DFT results

formula & method & work of separation [J m⁻²] & adhesion work (no more than twice the surface energy of the metal) [J m⁻²] & wetting angle [degrees] & vertical distance across the interface [Å] \\
\hline
Cu(111) on VB(111) (CrB structure) & r²SCAN+rVV10 & 3.62 & 3.62 & 18 & 1.74 \\
CoAl(110) bonded to TaN-terminated TaN(0001) (ε-TaN type) & r²SCAN+rVV10 & 2.68 & 2.68 & 90 & 1.81 \\